Simulation summary

Q: What does HSE06 on r²SCAN geometries give for an In atom (bonded to 6 O; 3.46 Å from the defect) at interstitial H (charge -1; as H on metal; nearest metals In at 1.9 Å, In at 1.9 Å, In at 2.8 Å, Zn at 3.0 Å and Zn at 3.2 Å) in amorphous In-Ga-Zn oxide (In:Ga:Zn = 5:1:6) (remark: such values missed their lab check, which had only other elements; a learned potential made the glass; usually not the lowest form at this charge)?
A: The nuclear quadrupole interaction constant C_Q(¹¹⁵In) is 336 MHz.

Task: estimate the LAK on r²SCAN geometries result for an In atom (bonded to 4 O; 3.29 Å from the defect) at an O vacancy (charge +2; the missing O was bonded to 3 In and 1 Zn; nearest metals In at 2.2 Å, In at 2.4 Å, In at 2.8 Å, In at 3.3 Å and Zn at 3.5 Å) in low-density non-crystalline InGaZnO₄ (mass density 5.53 g/cm³) (remark: such values missed their lab check, which had only other elements; a learned potential made the glass; includes a lasting rearrangement of the glass).
Answer: nuclear quadrupole interaction constant C_Q(¹¹⁵In) 283 MHz

Task: estimate the LAK on r²SCAN geometries result for an In atom (bonded to 5 O; 3.84 Å from the defect) at an O vacancy holding two H (charge +2; as one H on metal and a hydroxyl; the missing O was bonded to 1 In, 2 Ga and 1 Zn; nearest metals Ga at 1.7 Å, Ga at 2.2 Å, In at 2.4 Å, Zn at 2.5 Å and Zn at 3.6 Å) in amorphous InGaZnO_x (In/Ga/Zn molar ratio 1/2/1) (remark: such values missed their lab check, which had only other elements; a learned potential made the glass).
Answer: nuclear quadrupole interaction constant C_Q(¹¹⁵In) 239 MHz

Task: estimate the r2SCAN result for an In atom (bonded to 6 O; 3.04 Å from the defect) at interstitial H (charge -1; as H on metal; nearest metals Zn at 1.6 Å, Ga at 2.2 Å, Zn at 2.7 Å, Ga at 2.9 Å and In at 3.0 Å) in amorphous InGaZnO_x (In/Ga/Zn molar ratio 1/3/2) (remark: such values missed their lab check, which had only other elements; a learned potential made the glass; usually not the lowest form at this charge).
Answer: nuclear quadrupole interaction constant C_Q(¹¹⁵In) 187 MHz and ηQ 0.41

Q: What does HSE06 on r²SCAN geometries give for an In atom (bonded to 6 O at 2.04 to 2.42 Å) in amorphous indium-zinc oxide (5:1 In:Zn) (no defects, quench #1) (remark: such values missed their lab check, which had only other elements; a learned potential made the glass)?
A: The nuclear quadrupole interaction constant C_Q(¹¹⁵In) is 265 MHz.

Task: estimate the LAK on r²SCAN geometries result for an In atom (with a share of the trapped electrons; neighbours O at 2.07, 2.17, 2.26 and 2.37 Å; nearest metal Ga at 2.65 Å; 1.45 Å from the defect) at an O vacancy (charge 0; the missing O was bonded to 1 In and 3 Ga; nearest metals In at 1.5 Å, Ga at 1.6 Å, Ga at 2.7 Å, Ga at 2.7 Å and Ga at 3.1 Å) in amorphous indium-gallium oxide (1:1 In:Ga) (remark: such values missed their lab check, which had only other elements; a learned potential made the glass; includes a lasting rearrangement of the glass).
Answer: nuclear quadrupole interaction constant C_Q(¹¹⁵In) -422 MHz and ηQ 0.70

Q: What does LAK on r²SCAN geometries give for an In atom (bonded to 5 O at 2.08 to 2.24 Å) in amorphous In-Ga-Zn oxide (In:Ga:Zn = 4:2:3) (defect-free, quenched sample 3) (remark: such values missed their lab check, which had only other elements; a learned potential made the glass)?
A: The nuclear quadrupole interaction constant C_Q(¹¹⁵In) is 324 MHz.

Q: What does HSE06 on r²SCAN geometries give for an In atom (bonded to 6 O; 3.93 Å from the defect) at an O vacancy holding one H (charge +1; as H on metal; the missing O was bonded to 3 In and 1 Zn; nearest metals Zn at 1.9 Å, In at 2.2 Å, In at 2.3 Å, In at 2.7 Å and Zn at 3.6 Å) in amorphous In-Ga-Zn oxide (In:Ga:Zn = 1:1:2) (remark: such values missed their lab check, which had only other elements; a learned potential made the glass; includes a lasting rearrangement of the glass)?
A: The nuclear quadrupole interaction constant C_Q(¹¹⁵In) is 201 MHz.

Q: What does LAK on r²SCAN geometries give for an In atom (bonded to 6 O; to 5 O without the defect; 2.62 Å from the defect) at interstitial H (charge -1; as a hydroxyl; nearest metals In at 2.6 Å, In at 2.6 Å, In at 2.8 Å, Zn at 3.1 Å and In at 3.2 Å) in amorphous In-Ga-Zn oxide (In:Ga:Zn = 2:2:1) (remark: such values missed their lab check, which had only other elements; a learned potential made the glass; metals trap two of the electrons, and in HSE06 such forms are almost never as stable as charge +1; includes a lasting rearrangement of the glass)?
A: The nuclear quadrupole interaction constant C_Q(¹¹⁵In) is 110 MHz.

Q: What does r2SCAN give for an In atom (bonded to 6 O; 3.84 Å from the defect) at an O vacancy holding one H (charge -1; as H on metal; the missing O was bonded to 3 In and 1 Zn; nearest metals Zn at 1.6 Å, In at 2.1 Å, In at 2.2 Å, In at 3.6 Å and In at 3.7 Å) in amorphous InGaZnO_x (In/Ga/Zn molar ratio 4/1/1) (remark: such values missed their lab check, which had only other elements; a learned potential made the glass; it may ionize in a larger cell; metals trap two of the electrons, and in HSE06 such forms are almost never as stable as charge +1; includes a lasting rearrangement of the glass)?
A: The nuclear quadrupole interaction constant C_Q(¹¹⁵In) is 135 MHz and the ηQ is 0.85.

Task: estimate the HSE06 on r²SCAN geometries result for an In atom (bonded to 6 O at 2.11 to 2.47 Å) in amorphous InGaZnO_x (In/Ga/Zn molar ratio 2/1/1) (no defects, quench #3) (remark: such values missed their lab check, which had only other elements; a learned potential made the glass).
Answer: nuclear quadrupole interaction constant C_Q(¹¹⁵In) -98 MHz

Task: estimate the HSE06 on r²SCAN geometries result for an In atom (bonded to 6 O; 3.74 Å from the defect) at an O vacancy (charge +2; the missing O was bonded to 4 In; nearest metals In at 2.1 Å, In at 2.4 Å, In at 2.5 Å, In at 2.6 Å and Zn at 3.7 Å) in amorphous In-Ga-Zn oxide (In:Ga:Zn = 5:1:3) (remark: such values missed their lab check, which had only other elements; a learned potential made the glass).
Answer: nuclear quadrupole interaction constant C_Q(¹¹⁵In) -77 MHz

Q: What does HSE06 on r²SCAN geometries give for an In atom (bonded to 6 O; 3.39 Å from the defect) at an O vacancy (charge +2; the missing O was bonded to 4 In; nearest metals In at 2.4 Å, Ga at 2.4 Å, In at 2.6 Å, In at 2.7 Å and In at 2.7 Å) in amorphous InGaZnO_x (In/Ga/Zn molar ratio 3/1/1) (remark: such values missed their lab check, which had only other elements; a learned potential made the glass; the structure isn't a minimum in HSE06)?
A: The nuclear quadrupole interaction constant C_Q(¹¹⁵In) is 185 MHz.

Q: What does r²SCAN with semicore states give for an In atom (bonded to 5 O at 2.06 to 2.28 Å) in amorphous indium-gallium oxide (3:1 In:Ga) (no defects, quench #3) (remark: such values missed their lab check, which had only other elements; a learned potential made the glass)?
A: The nuclear quadrupole interaction constant C_Q(¹¹⁵In) is -251 MHz.

Q: What does HSE06 on r²SCAN geometries give for an In atom (bonded to 5 O; 3.61 Å from the defect) at interstitial H (charge +1; as a hydroxyl; nearest metals In at 2.6 Å, In at 2.7 Å, In at 2.7 Å, Ga at 2.9 Å and In at 3.0 Å) in amorphous InGaZnO_x (In/Ga/Zn molar ratio 10/1/1) (remark: such values missed their lab check, which had only other elements; a learned potential made the glass)?
A: The nuclear quadrupole interaction constant C_Q(¹¹⁵In) is 245 MHz.

Q: What does r²SCAN with semicore states give for an In atom (bonded to 7 O at 2.05 to 2.56 Å) in amorphous indium-gallium oxide (1:2 In:Ga) (no defects, quench #1) (remark: such values missed their lab check, which had only other elements; a learned potential made the glass; the sign means little, as η is near 1)?
A: The nuclear quadrupole interaction constant C_Q(¹¹⁵In) is 160 MHz.